First-principles data

crystal & space group & theory & result \\
\hline
TaO & #221 & r2SCAN & elastic constant (C11) 611 GPa; elastic constant (C12) 120 GPa; elastic constant (C44) 146 GPa \\
Sc3VO & P4/mmm & r2SCAN & unscreened plasma energy of free electrons 1.39 eV; least unscreened plasma energy over polarisations 1.32 eV; lowest plasmon 8.42 eV; sunlight absorbed by an opaque piece 53 %; daylight through a 10 nm film 31 %; width of hyperbolic range 0.00 eV \\
Y2Ir2Ag & Immm & r2SCAN & bulk modulus 123 GPa \\
Y4Pd3Au & #25 & r2SCAN & unscreened plasma energy of free electrons 4.17 eV; least unscreened plasma energy over polarisations 3.10 eV; lowest plasmon 11.83 eV; plasmonic quality −ε1/ε2 at 633 nm 0.26; sunlight absorbed by an opaque piece 41 %; daylight through a 10 nm film 34 % \\
Sr6PdAu3 & #11 & r2SCAN & electrons per atom (filled shells, Pd 4d) 9.7; band centre from the Fermi level (filled shells, Pd 4d) -2.67 eV; electrons per atom (filled shells, Au 5d) 9.9; band centre from the Fermi level (filled shells, Au 5d) -4.75 eV \\
C14H18N4Se2 & #2 & r2SCAN+rVV10 shifted to the HSE06 gap & refractive index at 589 nm (at 39° from c) 1.77; refractive index at 589 nm (at 40° from b) 1.90; refractive index at 589 nm (at 14° from a) 2.12 \\
CaZn3Si & #74 & r2SCAN & mean interband ε2 from 800 to 2500 nm 26 \\
Sr6Ge2NF & Fm-3m & r2SCAN+rVV10 & calculated band gap 0.21 eV \\
C5H11MnNO6 & #9 & r2SCAN+U+rVV10 & shear modulus 9.1 GPa; Young's modulus 24.5 GPa; Poisson ratio 0.34; density 1.77 g/cm³; hydrostatic bulk modulus 24.1 GPa; universal anisotropy index 2.3 \\
CeAg3Br2Cl6 & #12 & r2SCAN+rVV10 & permittivity at 633 nm (ε1) 2.8; permittivity at 633 nm (ε2) 1.9 \\
Pd6CuAu & #123 & HSE06 & calculated band gap 0.00 eV \\
PaCo2Ni & #123 & r2SCAN & mean Bader charge (Pa) 1.13 e; mean Bader charge (Co) -0.36 e; mean Bader charge (Ni) -0.42 e \\
CsRbHfCl6 & #163 & r2SCAN+rVV10 & distance to the next valence band 0.00 eV \\
ordered Mg0.5Cd0.5TiO3 & #146 & r2SCAN & mean Bader charge (Mg) 1.77 e; mean Bader charge (Cd) 1.35 e; mean Bader charge (Ti) 2.32 e; mean Bader charge (O) -1.29 e \\
K2HgGeCl6 & #146 & r2SCAN+rVV10 shifted to the HSE06 gap & calculated onset above band gap 0.80 eV; onset of direct absorption at 10 per μm 2.61 eV; direct absorption at 589 nm 0.00 per μm; efficiency of an ideal solar cell 0.5 μm thick by direct absorption 6.7 % \\
Cs2MnSnSe4 & #70 & r2SCAN+rVV10 & mean Bader basin volume (Cs) 39.9 Å³; mean Bader basin volume (Mn) 15.3 Å³; mean Bader basin volume (Sn) 20.3 Å³; mean Bader basin volume (Se) 41.1 Å³ \\